Calculated properties

formula & symmetry & system & functional & computed surface gap [eV] \\
\hline
SrMg₂N₂ & P3̄m1 & (101̄0) surface, top layer half a layer of Sr, then MgN & r2SCAN meta-GGA & 1.07 \\
Ba₂La₂ZnW₂O₁₂ & R3̄ & (011̄2) surface, top layer O, then La & r2SCAN meta-GGA & 3.30 \\
K2GeF6 & P-3m1 & (01-11) surface, ending in 2 F over F & r2SCAN meta-GGA & 6.96 \\
BaCdS2 & Pnma & (001) surface, ending in S over Cd & r2SCAN+rVV10 & 2.11 \\